First-principles data

When Br$_{2}$CaClCs [Cmmm, no. 65] is calculated with PBEsol+D3(BJ) (remark: doubtful), the orientationally averaged effective hole mass (harmonic average) is 1.136 m0.
We ran MACE-MPA-0 (machine-learned potential) on GeIrNb [P$\bar{6}$m2, no. 187] and found that its lowest optical-branch frequency at the BZ center (negative for an imaginary mode) is 99.26 cm⁻¹.
We ran PBEsol on CoAsS [Pmn21] (+2.4% shear strain between [010] and [001]) and found that its electronic DOS in a window of about ±0.2 eV centered on the Fermi energy is 0.088 states/eV per atom, its energy relative to the unstrained structure is 3.490 meV/atom and its σ$_{shear}$ is 3.265 GPa.
When Ag$_{2}$BaMg$_{2}$ [I4/mmm, no. 139] is calculated with HSE12s, the electronic DOS in a window of about ±0.2 eV centered on the Fermi energy is 0.498 states/eV per atom.
We ran RS-DDH on alpha-Bi$_{2}$O$_{5}$Se [Aem2, no. 39] (biaxially strained by +0.8% in the (100) plane) and found that its computed bandgap energy is 4.46 eV.
We ran DD-r2SCANH+SOC on Nb$_{2}$O$_{7}$Pb$_{2}$ [C2/m, no. 12] (using the Sn$_{2}$Nb$_{2}$O$_{7}$ cell parameters) and found that its computed minimum direct band gap is 4.191 eV.
When As$_{4}$GaIn$_{4}$P [R3m, no. 160] is calculated with HSE06, the computed minimum direct band gap is 0.550 eV.
When Br$_{3}$ClS$_{4}$Zr$_{2}$ [P1, no. 1] is calculated with r2SCAN+D3(BJ), the formation enthalpy is -1.58 eV atom⁻¹.
We ran HSE06 on WC-type MoP (biaxially strained by +1% in the (0001) plane) and found that its electronic DOS in a window of about ±0.2 eV centered on the Fermi energy is 0.306 states/eV per atom, its Fermi-surface average of v$_{F}$ is 7.515 10⁵ m/s, its energy relative to the unstrained structure is 3.974 meV/atom and its mean in-plane stress σ$_{∥}$ (positive = tensile) is 4.339 GPa.
When W2IrRh [Pmm2] is calculated with PBEsol, the electron-phonon resistivity at 300 K is 11.1 μΩ·cm.
When Ir$_{2}$Sn$_{2}$Zn [P$\bar{3}$m1, no. 164] is calculated with vdW-DF-cx, the formation enthalpy is -0.22 eV atom⁻¹.
We ran r2SCAN on B$_{2}$NP [P$\bar{4}$m2, no. 115] (+2% strain applied along the [001] axis) and found that its mean atomic volume is 8.8 Å3/atom.